[transition-state theory on rev-vdW-DF2//r2SCAN+rVV10 (no better than guessing on published processes)] adsorbate-free W(110) against non-crystalline Si3N4 with 4.3 NH2 and 4.3 NH per square nanometre, initial uptake of tetrakis(dimethylamido)hafnium after the inhibitor hexamethyldisilazane (100 Pa; a full layer wherever it stays), precursor at 10 Pa (remark: this method missed its lab check on sticking probabilities; first steps on ideal surfaces, not a film's selectivity; one patch of a glass that a learned potential made; the slab has a lower form; this approach missed its lab check on selectivity): log10 of the W(110)/Si3N4 uptake rate ratio at 150 °C = -9.7, log10 of the W(110)/Si3N4 uptake rate ratio at 250 °C = -7.9, log10 of the W(110)/Si3N4 uptake rate ratio at 350 °C = -6.6